Relaxed structures from a DFT study of the reaction H2O(g) → OH* + H* (dissociative adsorption) at two atoms of one trimer (bare As and bare As) on clean InAs(111)B-2×2

They can include metastable forms and reference structures, such as a clean host or a free molecule. Learned potentials proposed many of the starting structures, and made any amorphous part.

A slab (As48H20In36O), relaxed in r2SCAN+rVV10 with the first 45 atoms held:
105
Lattice="14.8993 0 0 7.4496 12.9031 0 0 0 30" pbc="T T F"
H 3.526 0.086 6
H 5.761 1.204 6
H 13.061 3.011 6
H 10.976 4.388 6
H 13.211 5.505 6
H 5.611 7.312 6
H 18.425 8.689 6
H 5.761 9.806 6
H 13.061 11.613 6
As 4.966 0 6.51
As 12.416 4.301 6.51
As 4.966 8.602 6.51
H 12.416 0 7.4
H 1.242 2.151 7.4
H 8.691 2.151 7.4
H 4.966 4.301 7.4
H 8.691 6.452 7.4
H 16.141 6.452 7.4
H 12.416 8.602 7.4
H 8.691 10.753 7.4
H 16.141 10.753 7.4
In 4.966 0 9.15
In 12.416 0 9.15
In 1.242 2.151 9.15
In 8.691 2.151 9.15
In 4.966 4.301 9.15
In 12.416 4.301 9.15
In 8.691 6.452 9.15
In 16.141 6.452 9.15
In 4.966 8.602 9.15
In 12.416 8.602 9.15
In 8.691 10.753 9.15
In 16.141 10.753 9.15
As 0 0 10.028
As 7.45 0 10.028
As 3.725 2.151 10.028
As 11.175 2.151 10.028
As 7.45 4.301 10.028
As 14.899 4.301 10.028
As 3.725 6.452 10.028
As 11.175 6.452 10.028
As 7.45 8.602 10.028
As 14.899 8.602 10.028
As 11.175 10.753 10.028
As 18.624 10.753 10.028
In 14.811 0 12.628
In 7.36 4.302 12.628
In 14.811 8.603 12.628
In 7.431 0.001 12.704
In 11.24 2.103 12.657
In 3.79 2.198 12.657
In 14.881 4.3 12.704
In 3.795 6.404 12.656
In 11.232 6.51 12.662
In 7.441 8.602 12.708
In 11.232 10.696 12.662
In 18.695 10.802 12.657
As 9.927 4.303 13.18
As 17.379 8.603 13.177
As 9.927 12.901 13.183
As 2.492 4.303 13.596
As 9.937 8.603 13.636
As 17.391 12.901 13.598
As 13.671 2.146 13.664
As 6.222 2.154 13.664
As 6.225 6.449 13.666
As 13.671 6.454 13.659
As 6.226 10.755 13.666
As 13.67 10.75 13.661
In 2.474 -0.001 15.718
In 9.923 4.304 15.715
In 17.386 8.604 15.711
In 10.152 -0.001 16.29
In 13.552 1.967 16.341
In 6.1 2.333 16.342
In 2.702 4.306 16.288
In 6.104 6.264 16.343
In 13.564 6.61 16.334
In 13.564 10.593 16.337
In 21.002 10.939 16.344
In 10.122 8.604 16.356
As 4.827 0.005 16.898
As 1.308 2.058 16.862
As 8.758 2.247 16.864
As 12.276 4.295 16.895
As 8.753 6.33 16.902
As 16.215 6.563 16.88
As 19.738 8.602 16.889
As 16.215 10.643 16.884
As 8.753 10.875 16.905
As 12.402 0.002 17.617
As 4.951 4.299 17.616
As 12.436 8.6 17.58
As 1.76 1.291 19.139
As 9.212 3.015 19.14
As 3.906 0.024 19.168
As 11.359 4.28 19.164
As 9.19 5.51 19.168
As 16.67 7.352 19.152
As 18.827 8.6 19.159
As 16.669 9.847 19.154
As 9.186 11.7 19.171
O 9.769 8.62 19.63
H 10.735 8.597 19.578
H 9.558 8.551 20.566

A slab (As48H20In36O), relaxed in r2SCAN+rVV10 with the first 45 atoms held:
105
Lattice="14.8993 0 0 7.4496 12.9031 0 0 0 30" pbc="T T F"
H 3.526 0.086 6
H 5.761 1.204 6
H 13.061 3.011 6
H 10.976 4.388 6
H 13.211 5.505 6
H 5.611 7.312 6
H 18.425 8.689 6
H 5.761 9.806 6
H 13.061 11.613 6
As 4.966 0 6.51
As 12.416 4.301 6.51
As 4.966 8.602 6.51
H 12.416 0 7.4
H 1.242 2.151 7.4
H 8.691 2.151 7.4
H 4.966 4.301 7.4
H 8.691 6.452 7.4
H 16.141 6.452 7.4
H 12.416 8.602 7.4
H 8.691 10.753 7.4
H 16.141 10.753 7.4
In 4.966 0 9.15
In 12.416 0 9.15
In 1.242 2.151 9.15
In 8.691 2.151 9.15
In 4.966 4.301 9.15
In 12.416 4.301 9.15
In 8.691 6.452 9.15
In 16.141 6.452 9.15
In 4.966 8.602 9.15
In 12.416 8.602 9.15
In 8.691 10.753 9.15
In 16.141 10.753 9.15
As 0 0 10.028
As 7.45 0 10.028
As 3.725 2.151 10.028
As 11.175 2.151 10.028
As 7.45 4.301 10.028
As 14.899 4.301 10.028
As 3.725 6.452 10.028
As 11.175 6.452 10.028
As 7.45 8.602 10.028
As 14.899 8.602 10.028
As 11.175 10.753 10.028
As 18.624 10.753 10.028
In 14.811 0 12.628
In 7.361 4.301 12.628
In 14.809 8.601 12.627
In 7.431 0.001 12.706
In 11.24 2.102 12.658
In 3.792 2.201 12.659
In 14.881 4.301 12.706
In 3.793 6.403 12.659
In 11.241 6.501 12.658
In 7.43 8.601 12.706
In 11.241 10.703 12.658
In 18.69 10.804 12.658
As 2.478 0 13.18
As 9.927 4.301 13.178
As 17.377 8.602 13.178
As 9.939 0.001 13.605
As 2.489 4.302 13.605
As 9.939 8.602 13.604
As 13.673 2.146 13.665
As 6.223 2.155 13.667
As 6.224 6.447 13.669
As 13.673 6.456 13.666
As 13.673 10.748 13.665
As 6.223 10.756 13.665
In 2.484 0.001 15.715
In 9.932 4.304 15.712
In 17.384 8.603 15.712
In 10.144 0.011 16.299
In 13.551 1.969 16.342
In 6.108 2.337 16.346
In 2.698 4.303 16.299
In 6.11 6.265 16.348
In 13.551 6.633 16.345
In 10.144 8.597 16.297
In 13.553 10.565 16.342
In 20.999 10.937 16.343
As 4.839 -0.001 16.888
As 1.309 2.041 16.885
As 8.762 2.269 16.893
As 12.284 4.301 16.891
As 8.763 6.337 16.894
As 16.208 6.565 16.885
As 19.736 8.601 16.892
As 16.21 10.646 16.878
As 8.758 10.861 16.878
As 12.401 0.001 17.616
As 4.952 4.3 17.619
As 12.4 8.601 17.616
As 16.664 9.858 19.15
As 9.217 11.65 19.149
As 1.768 1.242 19.154
As 9.213 3.053 19.169
As 11.378 4.3 19.163
As 9.213 5.55 19.17
As 16.663 7.364 19.154
As 18.82 8.608 19.16
As 11.375 12.898 19.157
O 9.968 4.315 22.1
H 10.547 3.574 22.303
H 10.505 5.093 22.278

A slab (As48H20In36O), relaxed in r2SCAN+rVV10 with the first 45 atoms held:
105
Lattice="14.8993 0 0 7.4496 12.9031 0 0 0 30" pbc="T T F"
H 3.526 0.086 6
H 5.761 1.204 6
H 13.061 3.011 6
H 10.976 4.388 6
H 13.211 5.505 6
H 5.611 7.312 6
H 18.425 8.689 6
H 5.761 9.806 6
H 13.061 11.613 6
As 4.966 0 6.51
As 12.416 4.301 6.51
As 4.966 8.602 6.51
H 12.416 0 7.4
H 1.242 2.151 7.4
H 8.691 2.151 7.4
H 4.966 4.301 7.4
H 8.691 6.452 7.4
H 16.141 6.452 7.4
H 12.416 8.602 7.4
H 8.691 10.753 7.4
H 16.141 10.753 7.4
In 4.966 0 9.15
In 12.416 0 9.15
In 1.242 2.151 9.15
In 8.691 2.151 9.15
In 4.966 4.301 9.15
In 12.416 4.301 9.15
In 8.691 6.452 9.15
In 16.141 6.452 9.15
In 4.966 8.602 9.15
In 12.416 8.602 9.15
In 8.691 10.753 9.15
In 16.141 10.753 9.15
As 0 0 10.028
As 7.45 0 10.028
As 3.725 2.151 10.028
As 11.175 2.151 10.028
As 7.45 4.301 10.028
As 14.899 4.301 10.028
As 3.725 6.452 10.028
As 11.175 6.452 10.028
As 7.45 8.602 10.028
As 14.899 8.602 10.028
As 11.175 10.753 10.028
As 18.624 10.753 10.028
In 14.808 0 12.628
In 7.362 4.303 12.628
In 14.812 8.601 12.628
In 7.432 0.001 12.703
In 11.239 2.106 12.658
In 3.792 2.199 12.656
In 14.88 4.301 12.703
In 3.797 6.404 12.657
In 11.228 6.514 12.663
In 7.446 8.6 12.709
In 11.228 10.689 12.663
In 18.694 10.801 12.655
As 9.927 4.305 13.184
As 17.379 8.602 13.177
As 9.927 12.902 13.173
As 2.492 4.303 13.595
As 17.392 12.901 13.596
As 13.671 2.147 13.665
As 6.223 2.154 13.662
As 6.226 6.449 13.669
As 13.668 6.454 13.659
As 9.936 8.601 13.653
As 13.669 10.75 13.655
As 6.225 10.753 13.662
In 2.48 0.01 15.706
In 9.926 4.305 15.72
In 17.389 8.603 15.711
In 13.544 1.971 16.342
In 6.107 2.335 16.338
In 2.706 4.307 16.284
In 6.109 6.265 16.348
In 13.565 6.609 16.334
In 13.566 10.59 16.327
In 20.996 10.941 16.337
In 17.599 12.899 16.287
In 10.12 8.599 16.388
As 4.831 0.005 16.89
As 1.306 2.059 16.86
As 8.76 2.243 16.86
As 12.275 4.298 16.904
As 8.753 6.324 16.919
As 16.216 6.56 16.877
As 19.74 8.601 16.891
As 16.216 10.642 16.881
As 8.751 10.885 16.884
As 12.4 0.001 17.615
As 4.953 4.297 17.615
As 12.447 8.602 17.583
As 1.769 1.298 19.137
As 9.21 2.999 19.14
As 16.667 7.35 19.149
As 9.179 11.716 19.143
As 3.911 0.022 19.157
As 11.352 4.269 19.175
As 9.18 5.494 19.187
As 18.823 8.6 19.159
As 16.664 9.845 19.152
O 9.764 8.509 19.635
H 10.724 8.614 19.573
H 9.485 9.159 20.289
